| formula | space group | system | method | remark | result |
|---|---|---|---|---|---|
| orthorhombic GdNi4Ge | Cmmm, No. 65 | - | DFT (PBEsol) | - | density of states N(E) averaged over approximately E_F ± 0.4 eV 0.666 states/eV per atom; spin polarization ratio near the Fermi energy 1.49 %; shear modulus (VRH average) 71.04 GPa; Young's modulus (Voigt–Reuss–Hill average) 186.0 GPa; maximum local spin moment 6.952 μB; polycrystalline Poisson's ratio ν (Hill average) 0.309 |
| rhombohedral Ti2Se3(10-11) slab | R-3c, No. 167 | 7.8 Å film | optPBE-vdW | doubtful: it includes the strain energy of another functional's geometry | γ_surf 0.97 J/m² |
| orthorhombic Al2TiO5 | Cmc2_1, No. 36 | Al-site Si (SiAl) (site 1 of 2), 1 in 12 | r²SCAN+D3(BJ)-ATM | doubtful: the moment doesn't fit the electron count, so bands are partly filled on this k-mesh | theoretical max. energy gap near E_F 3.624 eV; theoretical HOMO-LUMO gap 0.000 eV |
| hexagonal YRu6P4 | P-6m2, No. 187 | - | DFT (LDA) | - | density of states N(E) averaged over approximately E_F ± 0.4 eV 0.490 states/eV per atom |